compound & space group & case & method & result \\
\hline
triclinic Bi3LaNi4O12 & P1 & - & r²SCAN+U & largest atomic moment 1.66 μB; magnetisation 0.00 T; lead of parallel spins over the best other order -66 meV per magnetic atom \\
tetragonal Co2ZnZr3(110) surface & P4/mmm & - & DFT-r2SCAN & surface energy 1.87 J/m² \\
orthorhombic BiMn2O6Sb & Pnma & - & DFT-HSE06 & narrowing of the HSE06 gap on aligning the spins 0.43 eV; HSE06 gap with parallel spins 1.80 eV \\
NaHgPO4 & Cmcm & - & DFT-r2SCAN & volume 12.7 Å³ per atom \\
orthorhombic Ge4Ta3Zr2 & Pnma & - & DFT-r2SCAN & formation energy -0.68 eV per atom \\
half-Heusler RhSbTi & - & - & DFT-r2SCAN & volume 19.0 Å³ per atom \\
RhCu8 & I4/mmm & (411) surface & DFT-PBEsol & work function 4.77 eV \\
Ba5Ru2O9(O2) & C2/c & - & DFT-HSE06 & theoretical least direct gap 2.71 eV \\